{"compound": "Zr2ZnSi", "space_group": "Amm2", "system": "(010) surface, 7.6 Å film", "method": "DFT-LDA", "work function φ [eV]": 4.01}
{"compound": "Nb2PtAl3", "space_group": "P63/mmc", "system": "(10-10) surface, 13.5 Å film", "method": "BEEF-vdW", "work function φ [eV]": 4.15}
{"compound": "tetragonal ZrTiSi (100) surface", "space_group": "P4/nmm", "system": "3.8 Å film", "method": "DFT (PBEsol)", "work function φ [eV]": 3.72}
{"compound": "Hf2C", "space_group": "R-3m", "system": "(11-20) surface, 8.2 Å film", "method": "DFT (PBEsol)", "work function φ [eV]": 3.28}
{"compound": "tetragonal YTi2Ru3 (110) surface", "space_group": "P4/mmm", "system": "6.6 Å film", "method": "BLYP", "work function φ [eV]": 3.30}
{"compound": "orthorhombic Au2Al (001) surface", "space_group": "Pnma", "system": "17.7 Å film", "method": "DFT (PBEsol)", "work function φ [eV]": 4.99}
{"compound": "rhombohedral Ru2CoNi (11-20) surface", "space_group": "R-3m", "system": "6.5 Å film", "method": "r2SCAN meta-GGA", "remark": "doubtful", "work function φ [eV]": 4.45}
{"compound": "Zr2CoSi2", "space_group": "C2/m", "system": "(010) surface, 5.8 Å film", "method": "HSE06 hybrid DFT", "work function φ [eV]": 4.04}
{"compound": "monoclinic AgAl (100) surface", "space_group": "C2/m", "system": "12.2 Å film", "method": "HSEsol", "work function φ [eV]": 4.43}
{"compound": "orthorhombic SiC (010) surface", "space_group": "Amm2", "system": "15.7 Å film", "measured": "SiC (6H, P63mc): work function = 4.7 eV (300 K, n-type)", "method": "DFT-LDA", "work function φ [eV]": 4.50}
{"compound": "tetragonal BaAg2BiAs (100) surface", "space_group": "P4/nmm", "system": "7.0 Å film", "method": "r2SCAN meta-GGA", "work function φ [eV]": 4.17}
{"compound": "tetragonal CaPt2GeSi (100) surface", "space_group": "P4/nmm", "system": "10.6 Å film", "method": "rev-vdW-DF2", "work function φ [eV]": 4.30}
{"compound": "hexagonal YMnC2 (11-20) surface", "space_group": "P63/mmc", "system": "8.4 Å film", "method": "HISS", "remark": "doubtful", "work function φ [eV]": 2.57}
{"compound": "AgSn5", "space_group": "Cmmm", "system": "(010) surface, 7.3 Å film", "method": "MS-B86bl", "work function φ [eV]": 3.92}
{"compound": "cubic MoPd12 (001) surface", "space_group": "Im-3", "system": "11.0 Å film", "method": "HSE06 hybrid DFT", "work function φ [eV]": 4.93}
{"compound": "hexagonal La3Pd2CuAl3 (10-10) surface", "space_group": "P-62m", "system": "12.5 Å film", "method": "r2SCAN+SOC", "work function φ [eV]": 2.45}
{"compound": "Ti4IrRh", "space_group": "P4/mmm", "system": "(101) surface, 11.6 Å film", "method": "MGGAC", "work function φ [eV]": 3.39}
{"compound": "tetragonal La5Zn4Al (110) surface", "space_group": "P4/mmm", "system": "10.4 Å film", "method": "HSE06 hybrid DFT", "work function φ [eV]": 2.91}
{"compound": "ZrTa2Nb3", "space_group": "P4/mmm", "system": "(110) surface, 9.3 Å film", "method": "r2SCAN+SOC", "work function φ [eV]": 4.51}
{"compound": "ordered Zr0.5Ti0.5SSe", "system": "two-dimensional crystal", "method": "rev-vdW-DF2", "work function φ [eV]": 5.59}
{"compound": "trigonal AgMnSe2 (10-10) surface", "space_group": "P-3m1", "system": "6.5 Å film", "method": "r2SCAN meta-GGA", "work function φ [eV]": 5.57}
{"compound": "monoclinic Nb5C2 (110) surface", "space_group": "C2/c", "system": "10.0 Å film", "method": "r2SCAN meta-GGA", "work function φ [eV]": 3.85}
{"compound": "MnCo4Ge6", "space_group": "I-42m", "system": "(001) surface, 12.8 Å film", "method": "r2SCAN meta-GGA", "work function φ [eV]": 5.13}
{"compound": "HfTaSe2Te2", "space_group": "Cm", "system": "sheet, 3 layers", "method": "optB86b-vdW", "remark": "doubtful", "work function φ [eV]": 4.61}